Calculated properties

Crystal & Symmetry & Case & Method & Result \\
\hline
lithium-doped ZnTe with a dopant concentration of 10^16.3 cm⁻³, annealed at 450 °C after growth at 1000 °C, an anion share of 0.55 and a hydrogen partial pressure of 10^0 bar & - & - & r2SCAN & log10 of the holes per cm³ 18.67; log10 of the compensating charge per cm³ 13.31; log10 of the solubility per cm³ 20.60; supersaturation -1.29 eV \\
Si: the Si(001) surface with 1 Cl and 2 H added, structure 3ee39a & - & - & PBEsol & energy from the start -1.12 eV \\
ZnYCsSe$_{3}$ & Cmcm, No. 63 & - & r2SCAN, averaged at 300 K & mean hole mass 0.72 mₑ \\
ZrOs (B2) at Os richness 0.25 & - & - & PBE surface energies in the Wulff construction & share of {100} facets 10.6 % \\
zincblende HgSe & - & (211) facet & r2SCAN & surface energy 0.20 J/m² \\
MoS$_{2}$ containing 10^18.3 Nb atoms/cm³, grown at 480 °C and anion richness 0 (0 = anion-poor, 1 = anion-rich) & - & - & HSE06 with charged-cell correction & acceptor level 0.167 eV \\
AlBeBO4 & R3 & - & r2SCAN & density 3.07 g/cm³; cohesive energy 6.49 eV/atom \\
ZrScF$_{7}$ & P4$_{2}$nm, No. 102 & - & r2SCAN & energy above competing phases 28 meV/atom \\